{"formula": "CdN2Na4", "sg": "R-3m", "xc": "PET-OMAD-S (machine-learned potential)", "formation energy per atom [eV per atom]": 0.14}
{"formula": "Ta2V2CN3", "sg": "Pm", "xc": "MACE-MPA-0 (machine-learned potential)", "remark": "without LO-TO splitting", "top zone-centre optical mode [1/cm]": 571}